Simulation summary

r2SCAN meta-GGA run on VIr3 [Pm-3m] finished: C_abs/V of a small sphere in water (400–700 nm) = 6.0 μm²/μm³, C_abs/V of a small sphere in water (700–1350 nm) = 2.2 μm²/μm³